Within PET-OMAD-S+D3(BJ) (machine-learned potential), CdI2-type MgI2 (space group P-3m1) (remark: without LO-TO splitting) is found to have a highest Γ-point phonon frequency of 269 cm-1.
Within PET-MAD-S 1.6 (machine-learned potential), a sheet of HfSTe (+1.2% biaxial strain in its plane) (remark: without LO-TO splitting) is found to have a highest Γ-point phonon frequency of 272 cm-1.